Calculated properties

1. InNi₂Sn in #123, on the lattice of PdNi2Sn: SCAN+rVV10 average DOS within approximately ±0.2 eV of the Fermi level 0.398 states/eV per atom, avg. Fermi velocity v_F 6.521 10⁵ m/s, maximum spin magnetic moment on a single atom 0.000 μ_B
2. CuNb₂Sb₃ in #115, +1.5% uniaxial strain along [001], other dimensions held: rev-vdW-DF2 average DOS within approximately ±0.2 eV of the Fermi level 0.624 states/eV per atom, energy difference ΔE with respect to the unstrained lattice 3.070 meV atom⁻¹, uniaxial stress (+ tensile, − compressive) 3.243 GPa
3. MgMoIr2 in P4/mmm: HSE06 average DOS within approximately ±0.2 eV of the Fermi level 0.416 states/eV per atom, avg. Fermi velocity v_F 7.641 10⁵ m/s
4. MgScYAl in #216: PBEsol average DOS within approximately ±0.2 eV of the Fermi level 0.625 states/eV per atom, avg. Fermi velocity v_F 3.261 10⁵ m/s, Hill shear modulus 39.81 GPa, Young's modulus (Voigt–Reuss–Hill average) 98.47 GPa, second-order elastic constant C11 85.88 GPa, second-order elastic constant C12 50.60 GPa